Computed values

ordered Ge0.1Si0.9 in I-4, No. 82, in the SnSi9 lattice / PBEsol / theoretical smallest direct gap: 1.187 eV